Simulation summary

Compound & Space group & Theory & Remark & Formation energy [eV per atom] & observed \\
\hline
NiPtW & I4mm & HSE06 & doubtful: it includes the strain energy of another functional's geometry & -0.08 & - \\
AlHf$_{2}$Pt$_{2}$Sb & I$\bar{4}$2d & PBEsol & - & -1.01 & - \\
CaIn$_{4}$Ni & Cmcm & HSE06 & doubtful: it includes the strain energy of another functional's geometry & -0.36 & - \\
HfNi2B2 & I4/mmm & PBEsol & - & -0.71 & - \\
C$_{2}$Cr$_{3}$ & R$\bar{3}$c & LDA & - & -0.11 & C2Cr3 (orthorhombic, Pnma): formation enthalpy -87.8 kJ/mol (298 K) \\
CaNiO$_{3}$ & R$\bar{3}$c & LDA & doubtful: it includes the strain energy of another functional's geometry & -1.88 & - \\
Fe5Co3B8 & Cm & PET-OMat-S (machine-learned potential) & - & -0.36 & - \\
Cu$_{2}$S$_{3}$Sn & Fdd2 & mBEEF & doubtful: it includes the strain energy of another functional's geometry & -0.35 & Cu2S3Sn (phase not stated): formation enthalpy -263.79 kJ/mol (298 K, from measured reaction enthalpy plus reference data) \\
C$_{3}$GeSi$_{3}$Sn & Amm2 & PBEsol & - & 0.25 & - \\
CaAg2S2 & P-3m1 & MS2 & doubtful: it includes the strain energy of another functional's geometry & -0.88 & - \\
alpha-AlH$_{4}$Na & - & HSE06 & - & -0.17 & formation enthalpy -27 kcal/mol (298 K, crystalline) \\
L21 Ag$_{2}$InTm & - & PET-OMat-S (machine-learned potential) & - & -0.35 & - \\
ordered Zn$_{0.25}$Hg$_{0.75}$Te & Pmn2$_{1}$ & PET-MAD-S 1.6 (machine-learned potential) & - & -0.30 & - \\
AlRbS$_{2}$ & Ama2 & HSE06 & - & -1.43 & - \\
CoSn$_{4}$ & Ccce & r2SCAN & - & 0.08 & - \\
O$_{8}$Ta$_{2}$Zn$_{3}$ & C2/c & r2SCAN+D3(BJ) & - & -2.44 & - \\
chalcopyrite As$_{2}$SiZn & - & vdW-DF2 & doubtful: it includes the strain energy of another functional's geometry & -0.10 & formation enthalpy -92.9 kJ/mol, or -0.241 eV/atom \\
CoIrNiRh & R3m & r2SCAN & doubtful & 0.06 & - \\
PbSSe$_{5}$Sn$_{5}$ & Cm & PET-MAD-S 1.6 (machine-learned potential) & - & -0.46 & - \\
BeTe$_{2}$Zn & Pmc2$_{1}$ & PBEsol & - & -0.36 & - \\
ordered In$_{0.8}$Ga$_{0.2}$As & I$\bar{4}$ & r2SCAN+SOC & doubtful: it includes the strain energy of another functional's geometry & -0.40 & - \\
CuHgIS & Pna2$_{1}$ & HSE06 & - & -0.39 & - \\
Sr2ScBiO6 & R-3 & PBEsol & - & -2.54 & - \\
Fe$_{2}$NiPt$_{2}$V & I4mm & r2SCAN & doubtful: it includes the strain energy of another functional's geometry & -0.33 & - \\
PtTi$_{2}$Zr$_{3}$ & Cmmm & r2SCAN & - & -0.35 & - \\
MnNbRuTi & F$\bar{4}$3m & LDA & doubtful: it includes the strain energy of another functional's geometry & -0.36 & - \\
Ca$_{5}$NbO$_{6}$ & C2/m & OFR2 & doubtful: it includes the strain energy of another functional's geometry & -2.70 & - \\
Pb$_{6}$S$_{5}$Te & C2/m & MACE-MPA-0 (machine-learned potential) & - & -0.50 & - \\
GeSbScTe$_{4}$ & Cm & LDA & doubtful: it includes the strain energy of another functional's geometry & -0.38 & - \\
Ti3MoGa2 & P4/mmm & WC & doubtful: it includes the strain energy of another functional's geometry & -0.42 & - \\
ordered Cd$_{0.5}$Zn$_{0.5}$S & I$\bar{4}$2d & vdW-DF-cx & doubtful: it includes the strain energy of another functional's geometry & -0.81 & - \\
CsKMgPb & P2$_{1}$/m & LDA & doubtful: it includes the strain energy of another functional's geometry & -0.17 & - \\